First-principles data

At the RPBE level, N segregated to the Σ75 (3 $\bar{4}$ 0)/(2 $\bar{1}$1 10) asymmetric grain boundary (52.2°) in fcc Cu (lowest-energy structure located, 2.09 solutes per nm²) (remark: not checked against measurements) shows a segregation energy from its most stable site in bulk Cu, mean per solute atom (negative if bound) of -0.58 eV.